| Crystal | Symmetry | Functional | Remark | Result |
|---|---|---|---|---|
| MgHgZn2Te4 | P3m1 | PBEsol | - | elastic stiffness c13 27.55 GPa; elastic stiffness c33 82.02 GPa; elastic stiffness c44 13.41 GPa; Poisson's ratio from the Hill-averaged bulk and shear moduli 0.331; polycrystalline longitudinal elastic wave velocity vl 3.343 km/s; polycrystalline shear wave velocity 1.680 km/s |
| CdZn4S2Se3 | R3m | PBEsol | - | elastic stiffness c13 41.79 GPa; elastic stiffness c33 120.7 GPa; elastic stiffness c44 22.61 GPa; Poisson's ratio from the Hill-averaged bulk and shear moduli 0.323; polycrystalline longitudinal elastic wave velocity vl 4.481 km/s; polycrystalline shear wave velocity 2.290 km/s |
| ZnSiO3 | R3m | PBEsol | - | elastic stiffness c13 124.7 GPa; elastic stiffness c33 438.6 GPa; elastic stiffness c44 87.13 GPa; Poisson's ratio from the Hill-averaged bulk and shear moduli 0.352 |
| Sc5CoGa4 | P4/mmm | PBEsol | - | elastic stiffness c13 83.08 GPa; elastic stiffness c33 99.33 GPa; elastic stiffness c44 71.02 GPa; highest spin moment of any atom 0.838 μB; Poisson's ratio from the Hill-averaged bulk and shear moduli 0.301; polycrystalline longitudinal elastic wave velocity vl 5.230 km/s |
| MgCdZn3Te5 | R3m | PBEsol | - | elastic stiffness c13 28.65 GPa; elastic stiffness c33 80.73 GPa; elastic stiffness c44 15.05 GPa; Poisson's ratio from the Hill-averaged bulk and shear moduli 0.323; polycrystalline longitudinal elastic wave velocity vl 3.585 km/s; polycrystalline shear wave velocity 1.832 km/s |
| AsSeCl | P3m1 | rev-vdW-DF2 | - | elastic stiffness c13 13.71 GPa; elastic stiffness c33 33.51 GPa; elastic stiffness c44 11.91 GPa; Poisson's ratio from the Hill-averaged bulk and shear moduli 0.250 |
| Co4NiCu | P3m1 | r²SCAN | - | elastic stiffness c13 112.3 GPa; elastic stiffness c33 365.3 GPa; elastic stiffness c44 72.51 GPa; highest spin moment of any atom 1.945 μB; Poisson's ratio from the Hill-averaged bulk and shear moduli 0.311; polycrystalline longitudinal elastic wave velocity vl 5.998 km/s |
| Li6S2Se | I4/mmm | PBEsol | - | elastic stiffness c13 20.63 GPa; elastic stiffness c33 79.12 GPa; elastic stiffness c44 31.40 GPa; polycrystalline longitudinal elastic wave velocity vl 6.182 km/s; polycrystalline shear wave velocity 3.800 km/s; ΘD (elastic) 493.9 K |
| LiYPo2 | R-3m | PBEsol | - | elastic stiffness c13 20.03 GPa; elastic stiffness c33 52.10 GPa; elastic stiffness c44 18.02 GPa; Poisson's ratio from the Hill-averaged bulk and shear moduli 0.253; polycrystalline longitudinal elastic wave velocity vl 2.882 km/s; polycrystalline shear wave velocity 1.657 km/s |
| MnCo3 | R-3m | PBEsol | doubtful | elastic stiffness c13 93.12 GPa; elastic stiffness c33 465.8 GPa; elastic stiffness c44 120.2 GPa; Poisson's ratio from the Hill-averaged bulk and shear moduli 0.230; polycrystalline longitudinal elastic wave velocity vl 6.593 km/s; polycrystalline shear wave velocity 3.902 km/s |
| CrGeO4 | I4_1md | PBEsol | - | elastic stiffness c13 170.4 GPa; elastic stiffness c33 506.0 GPa; elastic stiffness c44 142.4 GPa; highest spin moment of any atom 1.771 μB; Poisson's ratio from the Hill-averaged bulk and shear moduli 0.278; polycrystalline longitudinal elastic wave velocity vl 8.686 km/s |
| Hf2ZrCo3 | P4/mmm | PBEsol | - | elastic stiffness c13 140.4 GPa; elastic stiffness c44 48.91 GPa; Poisson's ratio from the Hill-averaged bulk and shear moduli 0.370; polycrystalline longitudinal elastic wave velocity vl 4.323 km/s; polycrystalline shear wave velocity 1.966 km/s; ΘD (elastic) 266.2 K |